Formula, Symmetry, Case, Method, Remark, Result, measured
tantalum diselenide, P6₃/mmc, "substitutional P impurity at the Se site, 1 out of 16", PBE+D3(BJ), -, DOS near EF (about ±0.4 eV) 0.645 states/eV per atom, -
PtPdSi₂, P2₁/m, -, PET-OMAD-S (machine-learned potential), without LO-TO splitting, maximum zone-center phonon frequency (no LO-TO splitting) 392 cm^-1, -
hcp rhodium(112̄0), P6₃/mmc, 9.5 Å thick film, DFT (PBE), -, work function φ 4.72 eV, Rh (Fm-3m): work function = 4.7 eV
ordered CdSe₀.₈Te₀.₂(100), I4̄m2, 8.9 Å thick film, TPSS, -, conduction band minimum below the vacuum level 4.19 eV, -
sodium perrhenate, I4₁/a, -, r2SCAN meta-GGA, -, calculated maximum bandgap in the neighbourhood of the Fermi energy 4.068 eV; calculated energy of the lowest unoccupied state relative to the highest occupied state 4.068 eV, -
Mn₂SbPSe₆, R3, -, rVV10, -, DOS near EF (about ±0.2 eV) 0.368 states/eV per atom; spin polarisation near the Fermi level 84.76 %; max. atomic spin moment ms 3.758 Bohr magnetons, -
α-trititanium pentoxide(001), -, 5.0 Å thick film, DFT (PBEsol), -, ionization potential 4.76 eV, -
copper indium oxide, P3m1, -, DFT (PBEsol), -, DOS near EF (about ±0.2 eV) 0.426 states/eV per atom; Fermi-surface average of vF 1.955 10⁵ m/s, -
Na₆Mn₂C₂AsPO₁₄, Pm, -, optB86b-vdW, doubtful: it includes the strain energy of another functional's geometry, ΔH_mix relative to Na₃MnCPO₇ (P21/m) and Na₃MnCAsO₇ (P21/m) 2.104 meV atom⁻¹, -
t-hafnium oxide(100), -, 9.0 Å thick film, PBE+rVV10L, doubtful: it includes the strain energy of another functional's geometry, surface formation energy 1.74 J m-2, -
InSbSe₃, R3m, "isolated sheet, 2 layers thick", r²SCAN+D4, doubtful, conduction band minimum below the vacuum level 5.47 eV, -
WVO₄, Cmmm, -, DFT (PBE), -, unit-cell edge length a 6.641 Å; b lattice parameter 6.849 Å; lattice constant c 2.856 Å; crystallographic density Dx 7.638 g/cc; mean nearest-neighbour distance 1.965 Å; minimum interatomic distance 1.943 Å, -
ordered In₀.₅Al₀.₅N, Pmc2₁, "neutral In monovacancy, 32-atom supercell", DFT (PBEsol), -, total spin magnetic moment of the cell 3 Bohr magnetons; max. atomic spin moment ms 0.431 Bohr magnetons, -
ordered Zn₀.₅Hg₀.₅S, Cm, -, PET-OMat-S (machine-learned potential), -, incompressibility 58 GPa, -
Ta₆C₂N(112̄0), P312, 5.4 Å thick film, DFT (PBE), -, mean nearest-neighbour distance 2.093 Å; extent of the slab's atomic coordinates along the surface normal 4.145 Å; minimum interatomic distance 2.050 Å, -
ordered RuGe₀.₅Si₀.₅(001), P2₁, 9.7 Å thick film, HSE06 hybrid DFT, -, conduction band minimum below the vacuum level 4.51 eV, -